According to r2SCAN, BaGeS$_2$ in Pm has a volume of 26.5 Å^3/atom.